Calculated properties

We ran DFT (r2SCAN) on Gd3Ni2 (R-3) and found that its bulk modulus is 60 GPa. We ran DFT (PBE) on Pt₅Gd₄ (P6̄2m, #189) and found that its atomic volume is 22 Å3/atom. When ThSbI (Pnma, #62) (non-spin-polarized) is calculated with r2SCAN+rVV10, the theoretical energy band gap is 0.6 eV. We ran hybrid DFT (HSE06) on weberite-type NbNd₃O₇ (Cmcm, #63) (remark: 4f levels left out) and found that its theoretical energy band gap is 4.4 eV. We ran DFT (r2SCAN) on AcAg₃P₃O₁₂ (Fm3̄c, #226) and found that its magnetic moment per atom is 0.0 μB/atom. When CoMgGe (Pnma, #62) is calculated with DFT (r2SCAN), the ΔEf is -0.2 eV per atom. When GeSe₂O₆ (Pa3̄, #205) is calculated with DFT (r2SCAN), the atomic volume is 13 Å3/atom. We ran PBEsol ΔSCF on Lu₄B₂O₉ (P2₁/c, #14) and found that its Stokes shift energy of trivalent cerium is 0.18 eV.